First-principles data

CdF₂(110) grown on Ga₂AsP(001) [zincblende (100)], coincidence cell 4 by r2SCAN+rVV10 with HSE06 band edges -> valence offset (film less substrate) -4.64 eV, conduction offset (film less substrate) -1.17 eV
PbI₂(0001) [4H polytype] grown on CdTe(111)A, coincidence cell 2 by r2SCAN+rVV10 with HSE06 band edges -> valence offset (film less substrate) -1.81 eV, conduction offset (film less substrate) -0.905 eV
CaS(100) grown on orthorhombic SrZrO₃(001), coincidence cell 3 by r2SCAN+rVV10 with HSE06 band edges -> valence offset (film less substrate) 1.88 eV, conduction offset (film less substrate) -0.0299 eV
Ca₂ZnN₂(001) grown on ScNbO₄(010) by r2SCAN+rVV10 with HSE06 band edges -> valence offset (film less substrate) 3.72 eV, conduction offset (film less substrate) 0.179 eV
CaF₂(111) grown on Bi₂O₂Se(101) by r2SCAN+rVV10 with HSE06 band edges -> valence offset (film less substrate) -5.07 eV, conduction offset (film less substrate) 3.47 eV
hexagonal CdS(112̄0) grown on Ca₂V₂O₇(101) by r2SCAN+rVV10 with HSE06 band edges -> valence offset (film less substrate) 1.76 eV, conduction offset (film less substrate) -0.556 eV
WS₂(0001) grown on Y₆WO₁₂(112̄0) by r2SCAN+rVV10 with HSE06 band edges -> valence offset (film less substrate) 0.0647 eV, conduction offset (film less substrate) -2.85 eV
Ba₃SiO₅(112) grown on Cu₂O(110) by r2SCAN+rVV10 with HSE06 band edges -> valence offset (film less substrate) -0.726 eV, conduction offset (film less substrate) 2.26 eV
Ag₃AsS₄(110) grown on TiS₃(001) by r2SCAN+rVV10 with HSE06 band edges -> valence offset (film less substrate) 0.0387 eV, conduction offset (film less substrate) 0.541 eV
PbZrO₃(100) grown on tetragonal PbTiO₃(100) by r2SCAN+rVV10 with HSE06 band edges -> valence offset (film less substrate) 0.0859 eV, conduction offset (film less substrate) 0.762 eV
CaO₂H₂(0001) grown on c-BN(100), coincidence cell 2 by r2SCAN+rVV10 with HSE06 band edges -> valence offset (film less substrate) -2.51 eV, conduction offset (film less substrate) -2.16 eV
InP(111)B grown on InSe(0001) [P6₃/mmc] by r2SCAN+rVV10 with HSE06 band edges -> valence offset (film less substrate) 1.10 eV, conduction offset (film less substrate) 1.36 eV